Simulation summary

Q: What does GGA-PBEsol give for the (100) surface of Ag2GeS3 in Imm2 (5.7 Å film)?
A: The E_surf is 0.32 J m-2.

Task: estimate the r2SCAN+rVV10 result for Mn4NbP2(001) surface in #136 (slab thickness = 7.2 Å) (remark: doubtful: it includes the strain energy of another functional's geometry).
Answer: E_surf 3.20 J m-2

Q: What does vdW-DF-cx give for CuPdLa2(010) surface in #38 (slab thickness = 3.9 Å) (remark: doubtful: it includes the strain energy of another functional's geometry)?
A: The E_surf is 1.31 J m-2.

Task: estimate the GGA-PBEsol result for the (001) surface of Ca2SiO4 (calcium orthosilicate) in #15 (slab thickness = 8.9 Å).
Answer: E_surf 0.72 J m-2

Task: estimate the r2SCAN+SOC result for HfLa4As5(100) surface in #79 (slab thickness = 9.4 Å) (remark: doubtful: it includes the strain energy of another functional's geometry).
Answer: E_surf 0.93 J m-2

Q: What does TM give for the (11-20) surface of RuIr3 in R-3m (6.7 Å film) (remark: doubtful: it includes the strain energy of another functional's geometry)?
A: The E_surf is 3.63 J m-2.

Q: What does HSE06 give for NbScC2(11-20) surface in #194 (slab thickness = 4.8 Å) (remark: doubtful: it includes the strain energy of another functional's geometry)?
A: The E_surf is 2.90 J m-2.

Q: What does vdW-DF3-opt1 give for Cu2SiTe3(100) surface in #44 (slab thickness = 8.4 Å) (remark: doubtful: it includes the strain energy of another functional's geometry)?
A: The E_surf is 0.43 J m-2.

Q: What does r²SCAN give for Ga5P3As2(010) surface in #8 (slab thickness = 7.8 Å)?
A: The E_surf is 0.81 J m-2.

Q: What does HSEsol give for BiSnIn2Au2(11-20) surface in #160 (slab thickness = 4.6 Å) (remark: doubtful: it includes the strain energy of another functional's geometry)?
A: The E_surf is 0.64 J m-2.

Q: What does GGA-PBEsol give for Ag2BaTe2(010) surface in #62 (slab thickness = 4.6 Å)?
A: The E_surf is 0.40 J m-2.

Q: What does mBEEF give for SnK2Br4(110) surface in #12 (slab thickness = 8.1 Å) (remark: doubtful: it includes the strain energy of another functional's geometry)?
A: The E_surf is 0.11 J m-2.